Computed values

1. Hf3TaAu8 (Immm): HISS density of states within about 0.4 eV of the Fermi level 0.281 states/eV per atom